First-principles data

crystal  symmetry  system  theory  result
La2Fe2Al2C  C2/m  (010) surface, 8.4 Å film  r2SCAN  mean nearest-neighbor separation 2.180 angstrom; distance between the top and bottom atomic planes of the slab 6.351 angstrom; minimum atomic pair distance r_min 1.730 angstrom
V4ZnGeC2(11-20) slab  P-6m2  slab thickness = 4.4 Å  r2SCAN  mean nearest-neighbor separation 2.091 angstrom; distance between the top and bottom atomic planes of the slab 2.911 angstrom; minimum atomic pair distance r_min 1.942 angstrom
CdZn3S3Se(010) slab  Cm  slab thickness = 3.9 Å  HSE06  mean nearest-neighbor separation 2.301 angstrom; distance between the top and bottom atomic planes of the slab 2.440 angstrom; minimum atomic pair distance r_min 2.256 angstrom
Sr2O5I(100) slab  C2  slab thickness = 9.1 Å  r2SCAN  mean nearest-neighbor separation 2.043 angstrom; distance between the top and bottom atomic planes of the slab 7.878 angstrom; minimum atomic pair distance r_min 1.835 angstrom
Cr2AlC(11-20) slab  R-3m  slab thickness = 5.6 Å  r2SCAN  mean nearest-neighbor separation 2.108 angstrom; distance between the top and bottom atomic planes of the slab 4.325 angstrom; minimum atomic pair distance r_min 1.920 angstrom
Ca2Pd3Sb2(100) slab  C2/m  slab thickness = 14.9 Å  r2SCAN  mean nearest-neighbor separation 2.808 angstrom; distance between the top and bottom atomic planes of the slab 13.20 angstrom; minimum atomic pair distance r_min 2.675 angstrom
TiRu2Ni3Al4(110) slab  P4mm  slab thickness = 8.4 Å  r2SCAN  mean nearest-neighbor separation 2.470 angstrom; distance between the top and bottom atomic planes of the slab 6.640 angstrom; minimum atomic pair distance r_min 2.360 angstrom
KCaSbI6(11-20) slab  P312  slab thickness = 7.8 Å  HSE06  mean nearest-neighbor separation 2.965 angstrom; distance between the top and bottom atomic planes of the slab 8.139 angstrom; minimum atomic pair distance r_min 2.796 angstrom
1T-CaI2  -  atomically thin sheet, 1 monolayer  HSE06+D3  mean nearest-neighbor separation 3.148 angstrom; thickness d from the bottommost to the topmost atom 3.526 angstrom; unit-cell parameter a 4.517 angstrom
MoCoGe(001) slab  Pnma  slab thickness = 6.9 Å  r2SCAN  mean nearest-neighbor separation 2.381 angstrom; distance between the top and bottom atomic planes of the slab 5.997 angstrom; minimum atomic pair distance r_min 2.275 angstrom
Mg2IrZn2(001) slab  C2/c  slab thickness = 6.6 Å  r2SCAN  mean nearest-neighbor separation 2.567 angstrom; distance between the top and bottom atomic planes of the slab 5.212 angstrom; minimum atomic pair distance r_min 2.433 angstrom
Co5Ga6(001) slab  Immm  slab thickness = 18.0 Å  r2SCAN  mean nearest-neighbor separation 2.415 angstrom; distance between the top and bottom atomic planes of the slab 16.41 angstrom; minimum atomic pair distance r_min 2.359 angstrom
MnCo3  I4/mmm  (100) surface, 5.2 Å film  PBEsol  mean nearest-neighbor separation 2.402 angstrom; distance between the top and bottom atomic planes of the slab 3.765 angstrom; minimum atomic pair distance r_min 2.373 angstrom
Sn2TeS6  P-31m  sheet, 1 layer  HSE06+D3  mean nearest-neighbor separation 2.572 angstrom; thickness d from the bottommost to the topmost atom 2.945 angstrom; unit-cell parameter a 6.398 angstrom
ScAlGe(100) slab  Cmcm  slab thickness = 9.8 Å  r2SCAN  mean nearest-neighbor separation 2.693 angstrom; distance between the top and bottom atomic planes of the slab 7.965 angstrom; minimum atomic pair distance r_min 2.634 angstrom
HfRh2Al5(100) slab  I4/mmm  slab thickness = 4.1 Å  r2SCAN  mean nearest-neighbor separation 2.511 angstrom; distance between the top and bottom atomic planes of the slab 2.083 angstrom; minimum atomic pair distance r_min 2.442 angstrom
KTlCl4(001) slab  I41/a  slab thickness = 11.3 Å  HSE06  mean nearest-neighbor separation 2.571 angstrom; distance between the top and bottom atomic planes of the slab 10.56 angstrom; minimum atomic pair distance r_min 2.428 angstrom
NbW3Mo2(001) slab  Imma  slab thickness = 9.0 Å  r2SCAN  mean nearest-neighbor separation 2.674 angstrom; distance between the top and bottom atomic planes of the slab 6.810 angstrom; minimum atomic pair distance r_min 2.643 angstrom
In4GaP4As(010) slab  Imm2  slab thickness = 6.2 Å  PBEsol  mean nearest-neighbor separation 2.496 angstrom; distance between the top and bottom atomic planes of the slab 4.824 angstrom; minimum atomic pair distance r_min 2.361 angstrom
MoReS3Se  P2/m  atomically thin sheet, 2 ML  r²SCAN+D3(BJ)  mean nearest-neighbor separation 2.399 angstrom; thickness d from the bottommost to the topmost atom 9.414 angstrom; mean interlayer distance 6.190 angstrom
Nb8Ru  I4/mmm  (101) surface, 9.2 Å film  r2SCAN  mean nearest-neighbor separation 2.654 angstrom; distance between the top and bottom atomic planes of the slab 7.947 angstrom; minimum atomic pair distance r_min 2.559 angstrom
honeycomb Li2IrO3(010) slab  -  slab thickness = 12.6 Å  r2SCAN  mean nearest-neighbor separation 1.951 angstrom; distance between the top and bottom atomic planes of the slab 12.83 angstrom; minimum atomic pair distance r_min 1.716 angstrom
MnCoPt2Ni2  P2/m  (001) surface, 12.7 Å film  r2SCAN  mean nearest-neighbor separation 2.565 angstrom; distance between the top and bottom atomic planes of the slab 10.63 angstrom; minimum atomic pair distance r_min 2.545 angstrom
BaPtZn(11-20) slab  P-6m2  slab thickness = 4.4 Å  r2SCAN  mean nearest-neighbor separation 2.701 angstrom; distance between the top and bottom atomic planes of the slab 3.096 angstrom; minimum atomic pair distance r_min 2.462 angstrom
Ti4TaMn(010) slab  C2/m  slab thickness = 8.9 Å  r2SCAN  mean nearest-neighbor separation 2.479 angstrom; distance between the top and bottom atomic planes of the slab 6.891 angstrom; minimum atomic pair distance r_min 2.375 angstrom
PtNi3Si4(010) slab  P21/m  slab thickness = 8.5 Å  r2SCAN  mean nearest-neighbor separation 2.278 angstrom; distance between the top and bottom atomic planes of the slab 6.838 angstrom; minimum atomic pair distance r_min 2.199 angstrom
CuInSn(100) slab  P4/nmm  slab thickness = 11.2 Å  r2SCAN  mean nearest-neighbor separation 2.699 angstrom; distance between the top and bottom atomic planes of the slab 9.303 angstrom; minimum atomic pair distance r_min 2.604 angstrom
In3Ga2PAs4  Cm  (010) surface, 6.2 Å film  HSE06  mean nearest-neighbor separation 2.474 angstrom; distance between the top and bottom atomic planes of the slab 4.775 angstrom; minimum atomic pair distance r_min 2.323 angstrom
Au2InSn(100) slab  Pmmn  slab thickness = 8.5 Å  r2SCAN  mean nearest-neighbor separation 2.792 angstrom; distance between the top and bottom atomic planes of the slab 6.710 angstrom; minimum atomic pair distance r_min 2.756 angstrom
InAl4PAs4  Cm  (010) surface, 6.1 Å film  HSE06  mean nearest-neighbor separation 2.420 angstrom; distance between the top and bottom atomic planes of the slab 4.724 angstrom; minimum atomic pair distance r_min 2.318 angstrom
Pd5AuIn6(001) slab  P2/m  slab thickness = 14.0 Å  PBEsol  mean nearest-neighbor separation 2.769 angstrom; distance between the top and bottom atomic planes of the slab 11.99 angstrom; minimum atomic pair distance r_min 2.699 angstrom
ScIBr  P21/m  sheet, 2 layers  r²SCAN+D3(BJ)  mean nearest-neighbor separation 2.796 angstrom; thickness d from the bottommost to the topmost atom 10.77 angstrom; mean interlayer distance 7.004 angstrom